Computed values

Formula  Case  Theory  Remark  log10 k$_{ads}$→TS (k in s⁻¹) at 100 °C  log10 k$_{ads}$→TS (k in s⁻¹) at 200 °C  log10 k$_{ads}$→TS (k in s⁻¹) at 300 °C  log10 k$_{ads}$→TS (k in s⁻¹) at 400 °C
Si(100)-(2×1), with one H on each dimer atom  reaction Si-H* + Hf(NEtMe)4 → Si-NEtMe* + HfH(NEtMe)3 (ligand's swap with surface hydrogen), 1.18 nm² cell  transition-state theory on rev-vdW-DF2//r2SCAN+rVV10  not checked against measurements; crowded by its periodic images; the products lie above the transition state  0.5  3.1  4.7  5.9